Computed values

[r²SCAN] V3WAl2C2 in P3m1, no. 156: density of states within about 0.4 eV of the Fermi level = 0.551 states/eV per atom
[rVV10] WSTe in Pm, no. 6, two-dimensional crystal, layer number N = 1: calculated smallest direct gap = 1.206 eV
[GGA-PBEsol] gadolinium pyrosilicate in C2/m, no. 12, neutral missing oxygen atom (site 3 of 3), 33-atom supercell: mean outward shift of the defect site's first shell of neighbours = -0.045 Å, largest shift of a host atom = 0.604 Å
[GGA-PBEsol] Ta2WMn in P4/mmm, no. 123, (110) slab, film thickness 6.6 Å: mean distance to the nearest neighbour = 2.636 Å, distance between the film's outermost nuclei = 4.403 Å, shortest distance between two atoms = 2.550 Å
[LDA] Ca3GaO in Pm-3m, no. 221: density of states within about 0.4 eV of the Fermi level = 0.578 states/eV per atom
[GGA-PBEsol] MnPd4Cu4 in I4/mmm, no. 139, (110) slab, film thickness 11.1 Å: calculated band gap = 0.00 eV
[HSE] kaliochalcite (KH3Cu2S2O10), neutral missing oxygen atom (site 4 of 4), 36-atom host supercell, chemical potentials taken from the elemental phases: formation energy = 3.05 eV
[HSEsol] Hf2InTe4 in P2/m, no. 10, tantalum at the hafnium position (site 1 of 2), sublattice concentration 1/8: density of states within about 0.4 eV of the Fermi level = 0.286 states/eV per atom
[LDA] ordered Ge0.0625Si0.9375 in Pmm2, no. 25, neutral missing silicon atom (site 3 of 11), Ge-rich limit, 32-atom supercell (remark: doubtful: it includes the strain energy of another functional's geometry): formation energy = 3.50 eV
[r²SCAN] Sc3RuCoAl2Ga2 in Pm, no. 6: formation energy = -0.62 eV per atom
[rev-vdW-DF2] TiPtSe3Te in Cm: volume = 22.9 Å³ per atom
[GGA-PBEsol] NaAgGaAlO4 in I-4, no. 82: bulk modulus = 101 GPa
[HSE] CsB2TaO6 in Pmn21, no. 31, hafnium at the tantalum position, sublattice concentration 1/4 (remark: doubtful: it includes the strain energy of another functional's geometry): substitution energy = 1.17 eV
[OFR2] Cd2OS in P3m1, no. 156, neutral missing cadmium atom (next to 1 O), 36-atom supercell (remark: doubtful): net spin moment of the cell = 0.499 μB, largest spin moment on one atom = 0.090 μB
[GGA-PBEsol] rutile vanadium dioxide in P42/mnm, no. 136, (110) slab, film thickness 6.4 Å: work function = 5.25 eV; vs measured: VO2 (P21/c): work function 4.81 eV
[revTPSS] pyrite-type GeN2 in Pa-3, no. 205, (001) slab, film thickness 4.7 Å: electron affinity = 3.68 eV
[HSE] Cs3Li2Br5 in Cm, Se substituting for Br (3-fold site), 1 in 15: substitution energy = 2.62 eV
[GGA-PBEsol] Cs2TeCl4I2 in I4/mmm, no. 139, (101) slab, film thickness 18.8 Å: ionization energy = 5.73 eV
[r²SCAN] Mg3Hf3Zr in P63/m, no. 176, neutral missing magnesium atom, 28-atom host supercell, chemical potentials taken from the elemental phases: formation energy = 1.89 eV
[GGA-PBEsol] K2TlBr3 in Immm, no. 71, (010) slab, film thickness 9.8 Å: surface energy = 0.11 J/m²
[r²SCAN+SOC] TiPt5P in P4/mmm, S substituting for P, 1 in 4: substitution energy = 2.00 eV
[BLYP] Pt7Ni in Fm-3m, no. 225, neutral interstitial oxygen atom, 32-atom host supercell, chemical potentials taken from the elemental phases (remark: doubtful: it includes the strain energy of another functional's geometry): formation energy = 2.10 eV
[PET-OMat-S+D3(BJ) (machine-learned potential)] CsLi2BiBr6 in R-3, no. 148, (11-20) slab, film thickness 10.4 Å: surface energy = 0.23 J/m²
[HSE] ZrGa2Al3 in C2/c, no. 15, (001) slab, film thickness 15.6 Å: density of states within about 0.2 eV of the Fermi level = 0.225 states/eV per atom